DFT results

compound & symmetry & theory & remark & longitudinal speed of sound in a polycrystal [km/s] & transverse speed of sound in a polycrystal [km/s] & elastic Debye temperature [K] \\
\hline
LiYAuIn & F-43m & vdW-DF & - & 3.840 & 2.049 & 247.2 \\
Ir2CuPtAl4 & C222 & PBEsol & - & 5.357 & 2.866 & 398.5 \\
TaIrCu$_4$ & F$\bar{4}$3m & PET-OMat-S (machine-learned potential) & - & 4.813 & 2.513 & 357.3 \\
Hg4MnSe2Te3 & Imm2 & PBEsol & not the ground state & 2.919 & 1.324 & 141.1 \\
Na2AcYTe3S & Pm & PBEsol & - & 2.993 & 1.754 & 183.4 \\
Ga$_2$Al$_2$PSb$_3$ & Fmm2 & PBEsol & - & 4.745 & 2.694 & 299.4 \\
K$_2$TiRuO$_6$ & Fm$\bar{3}$m & SevenNet-0 (machine-learned potential) & - & 7.920 & 4.269 & 616.5 \\
Hf$_3$Ti$_3$MoW$_2$Cu$_3$ & Imm2 & PBEsol & - & 4.667 & 2.351 & 312.3 \\